First-principles data

We ran r2SCAN on r2SCAN+rVV10 geometries on a free-standing HfO2 slab (parent phase: tetragonal P42/nmc, orientation: (100), cation layers: 8) (indices w.r.t. 3.6×3.6×5.2 Å cell, O swapped for 2 F on both sides, 1× per side per 37 Å²) (remark: not checked against measurements; it may have no barrier to the lower form; only metastable) and found that its E_surf (mean of both faces, relative to the crystal and free HF and H2O at 0 K) is 0.3 J m-2 and its absolute vacuum-level difference between the two surfaces is 0.00 eV.
We ran one-shot HSE06 on r2SCAN+rVV10 orbitals and geometries on an unsupported 4-cation-layer slab model of the rutile (P42/mnm) TiO2 (110) surface (2×1 supercell of 38 Å², on each face 1 O sites each replaced by 2 Cl) (remark: not checked against measurements) and found that its E_surf (mean of both faces, relative to the crystal and free HCl and H2O at 0 K) is 0.2 J m-2, its reaction energy ΔE_r of the pristine film with HCl, releasing H2O, per O replaced by 2 Cl (negative if favourable) is -0.520 eV and its ionization potential change ΔI compared with the bare slab (bulk valence band top to vacuum level, both faces averaged) is 0.65 eV.
We ran one-shot HSE06 on r2SCAN+rVV10 orbitals and geometries on a substrate-free film with 7 layers of cations cut parallel to (010) from a theta-phase Al2O3 crystal (C2/m) (indices in the a, b, c = 11.8, 2.9, 5.6 Å setting, adsorbate-free) (remark: not checked against measurements) and found that its E_surf (mean of both faces) is 1.7 J m-2 and its relative energy vs. bulk α (corundum, R-3c) structure is 540.0 meV per cation.
When a free-standing (100) slab of nonpolar orthorhombic (Pbcn) Hf0.5Zr0.5O2 with 8 cation layers (indices in the a, b, c = 4.9, 5.7, 5.2 Å setting, Hf/Zr alternating plane by plane, adsorbate-free) is calculated with r2SCAN+rVV10 (remark: not checked against measurements; it may have no barrier to the lower form; only metastable), the E_surf (mean of both faces) is 2.3 J m-2, the relative energy ΔE referenced to monoclinic P21/c bulk is 654.2 meV per cation, the energy relative to the most stable structure found for this film is 35 meV per cation and the absolute vacuum-level difference between the two surfaces is 0.00 eV.
When the (7 7 -1) free surface of Rh (Fm-3m) (unreconstructed (110) vicinal) is calculated with r2SCAN+rVV10 on rescaled PBEsol geometries (remark: not checked against measurements; run without spin, though a magnetic state lies lower), the E_surf is 3.0 J m-2.
When a free-standing β-Ga2O3 (010) slab (C2/m phase) with 10 cation layers (Miller indices referred to a 12.2 × 3.0 × 5.8 Å cell, 3 NH3 adsorbed per 69 Å² surface cell on each side) is calculated with LDA on r2SCAN+rVV10 geometries (remark: not checked against measurements), the E_surf (mean of both faces, relative to the crystal and free NH3 at 0 K) is 0.2 J m-2, the E_rel (ref. bulk β C2/m + free NH3, T = 0 K) is 49.0 meV per cation and the ΔE_ads per NH3 vs. the bare slab (exothermic if negative) is -2.001 eV.
When a free-standing (110) film of 9 cation layers cut from rock salt (Fm-3m) GaN (bare) is calculated with HSE06 on r2SCAN+rVV10 geometries (remark: not checked against measurements; unsure, as the film's gap is nearly or fully closed in r2SCAN+rVV10; it may have no barrier to the lower form; only metastable), the E_surf (mean of both faces) is 2.1 J m-2 and the energy relative to bulk wurtzite (P63mc) is 1329.8 meV per cation.
When Ir (210) (Fm-3m) (unreconstructed (110) vicinal) is calculated with r2SCAN+rVV10 on rescaled PBEsol geometries (remark: not checked against measurements), the E_surf is 3.7 J m-2.